First-principles data

Formula  System  Theory  Remark  Lowest formation energy plus long-range migration barrier (charge +1) [eV]
H interstitial in amorphous InGaZnO$_{4}$ (cooling rate 3 K/ps)  sample #1 (168 atoms), Fermi level at the CBM, relative to ½H$_{2}$  HSE06 hybrid DFT  a learned potential made the glass; the activation energy is too high, to judge by measurements; corrected for the glass's own relaxation  0.41